Simulation summary

| Formula | Space group | Functional | Incompressibility [GPa] |
|---|---|---|---|
| LaAg3(CN)6·3H2O | P6_3/mcm | r2SCAN+rVV10 | 38 |